Simulation summary

compound  symmetry  system  functional  remark  result
SnGeSSe3  P3m1  -  rev-vdW-DF2  -  calculated energy gap 0.00 eV
ε-Co  P4_132  -4.5% biaxial strain in (110), no Poisson relaxation  PBEsol  doubtful  ΔE vs. the undeformed cell 85.82 meV/atom
VPtGa  Cmcm  ε_[010] = -3%, uniaxial  PBEsol+DMFT  -  largest long-lived d-shell local moment in the paramagnetic state 1.143 μ_B; maximum instantaneous local moment of a d shell 2.200 μ_B; quasiparticle mass renormalisation 2.019
NiAuPd3Ag  P-6m2  -  PET-OMat-S (machine-learned potential)  -  elastic constant C44 8.67 GPa; Poisson's ratio (Voigt–Reuss–Hill average) 0.423
CsCl-type PdAl  -  (001) biaxial strain, ε = +0.8%  LAK  doubtful: the k-mesh, or the interpolation on it, may be too coarse  cell volume per atom 14.8 A^3/atom
Cu2FeAlO4  P-31m  -  HSE06  doubtful: the run may have ended in a false, metastable or unconverged electronic or spin state  calculated energy gap 1.55 eV
ScPt2Hg  P4/mmm  -  M11-L  -  density of states within about 0.2 eV of the Fermi energy 0.595 states/eV per atom; ⟨v_F⟩ 4.365 10⁵ m/s
Ba2BiSb3O8  Cm  -  rev-vdW-DF2  -  cell volume per atom 20.4 A^3/atom
SrLi2Au2Al2  R-3m  at the lattice parameters of SrMg2Au2Al2  WC  -  density of states within about 0.2 eV of the Fermi energy 0.523 states/eV per atom
CuZn7  Fm-3m  -  r²SCAN  -  density of states within about 0.2 eV of the Fermi energy 0.293 states/eV per atom
LaCuGe  P63/mmc  -  r²SCAN  -  cell volume per atom 22.0 A^3/atom
CrAu2  I4/mmm  -  MACE-MPA-0 (machine-learned potential)  -  bulk modulus B 116 GPa
NiCu2In3  P3m1  at the lattice parameters of NiAg2In3  r²SCAN  -  calculated energy gap 0.00 eV
SbAl7P2As6  Pm  -  PBEsol  -  cell volume per atom 23.0 A^3/atom
Sr4PbSeI2  P2/m  -  SevenNet-0 (machine-learned potential)  doubtful: it relaxed to a cell whose proportions differ from the given one's by over 8%  frequency of the lowest Γ-point optical mode (negative values denote imaginary frequencies) 22.53 cm⁻¹
Fe2Rh5Pd  I4/mmm  -  r²SCAN  -  density of states within about 0.4 eV of the Fermi energy 1.000 states/eV per atom; maximum site-projected spin moment 3.350 μ_B
Zr4TiCrN6  C2/m  -  HSE06  -  density of states within about 0.4 eV of the Fermi energy 0.213 states/eV per atom; spin polarisation near the Fermi level -20.96 %; maximum site-projected spin moment 2.088 μ_B
TiV2NbO8  P2/m  -  LDA  -  magnetization M 0.24 Bohr magnetons per atom
Cu2ZnGeS4  Ama2  (100) biaxial strain, ε = -1.5%  r²SCAN  -  cell volume per atom 18.6 A^3/atom
ordered WSe1.25S0.75  Cm  ε_[010] = +0.75%, uniaxial  r²SCAN+D3(BJ)  -  cell volume per atom 19.7 A^3/atom
Nb4InGaC2  P-6m2  -  PET-MAD-S 1.6 (machine-learned potential)  -  elastic constant C44 98.72 GPa; Poisson's ratio (Voigt–Reuss–Hill average) 0.259; polycrystalline longitudinal sound velocity 5.752 km/s; speed of sound (shear waves, polycrystal) 3.282 km/s; Debye temperature Θ_D from the average sound velocity 438.8 K
Ta4ReTe10  Cm  (001) biaxial strain, ε = +1%  HISS  -  density of states within about 0.4 eV of the Fermi energy 0.315 states/eV per atom
A-type Lu2O3  P-3m1  -  PBEsol  -  reciprocal of the direction-averaged inverse hole effective mass 0.843 m_e
ordered ZrS0.2Se1.6Te0.2  P3m1  -  rev-vdW-DF2  -  heat of formation -1.35 eV per atom